Crystal	System	Method	Remark	Result
β-Si3N4(0001) with 6.0 OH and 6.0 NH per nm²	surface O atom (bonded to Si, and to B of the adsorbate; accepting an H bond from N; level with the adsorbate-free surface's top heavy atom) beside intact adsorbed BF3, coverage 0.67 per nm²	r2SCAN+rVV10	the surface is metastable, as it has a lower form; a bond of the surface opens	bond length O-Si 1.60 Å; bond length O-B (to the adsorbate) 1.49 Å; hydrogen-bond length from H to its acceptor (accepted from N) 1.70 Å
α-quartz SiO2(0001) with 9.7 geminal silanols per nm²	surface O atom (bonded to Si; accepting an H bond from N, accepting an H bond from O; level with the adsorbate-free surface's top heavy atom) beside reacted HNEt2 (turned into C4H12N (with H from the slab, with no bond to the surface)), coverage 0.70 per nm²	r2SCAN+rVV10	other products may be lower	bond length O-Si 1.59 Å; hydrogen-bond length from H to its acceptor (accepted from O) 1.49 Å; hydrogen-bond length from H to its acceptor (accepted from N) 1.36 Å
pristine (001) facet of C54-type TiSi2	O atom (bonded to Si and Ti of the surface) of reacted SO2 (split into 2 × O (on Si and Ti) and S (on Si and Ti)), coverage = 0.64/nm2	r2SCAN+rVV10	the thin slab distorts; the surface is metastable, as it has a lower form; other products may be lower	bond length O-Si (to the surface) 1.69 Å; bond length O-Ti (to the surface) 1.85 Å; height above the adsorbate-free surface's top heavy atom 1.2 Å